Computed values

- low-density amorphous structure of InGaZnO4 at 5.53 grams per cubic centimetre, O atom (bonded to 2 In and 2 Ga; 3.66 Å from the defect) at an O vacancy (charge +2; the missing O was bonded to 2 In and 1 Zn; nearest metals In at 2.2 Å, In at 2.4 Å, Zn at 2.6 Å, Zn at 3.7 Å and Zn at 3.7 Å): LAK on r²SCAN geometries (remark: such values missed their lab check; a learned potential made the glass) ¹⁷O quadrupolar coupling constant C_Q 1.60 MHz
- amorphous indium gallium zinc oxide with an atomic ratio of In:Ga:Zn = 2:1:1, O atom (bonded to 3 In and 1 Ga; to 2 In and 1 Ga without the defect; 2.71 Å from the defect) at interstitial H (charge -1; as a hydroxyl; nearest metals Ga at 2.5 Å, Ga at 2.6 Å, In at 2.7 Å, In at 2.7 Å and In at 2.8 Å): LAK on r²SCAN geometries (remark: such values missed their lab check; a learned potential made the glass; metals trap two of the electrons, and in HSE06 such forms are almost never as stable as charge +1; includes a lasting rearrangement of the glass) ¹⁷O quadrupolar coupling constant C_Q -2.19 MHz